Simulation summary

| Crystal | Case | Theory | Remark | Result |
|---|---|---|---|---|
| V_Ge near the SiO$_2$/Si$_{0.75}$Ge$_{0.25}$(110) interface with Si$_{0.75}$Ge$_{0.25}$ coherently strained to Si | Si$_{0.75}$Ge$_{0.25}$ side of interface 1, depth 2.8 Å, 4 Si first neighbours | HISS | one site in one model; includes a wider rearrangement of the stack; not converged with the cell's size; the same calculation in HSE06 missed its lab check | transition level above valence band of Si0.75Ge0.25 (0/-1) 0.83 eV |
| an O vacancy near the interface of HfO2/SiO2 on Si0.75Ge0.25(001) strained to Si | 1.3 Å into the amorphous SiO2 from interface 1, the upper (001) face of Si0.75Ge0.25 against SiO2 | TASK | one site in one model; one charge is only metastable; the same calculation in HSE06 missed its lab check | transition level above valence band of Si0.75Ge0.25 (+2/+1) -0.23 eV; transition level above valence band of Si0.75Ge0.25 (+2/0) -0.88 eV; transition level above valence band of Si0.75Ge0.25 (+1/0) -1.54 eV |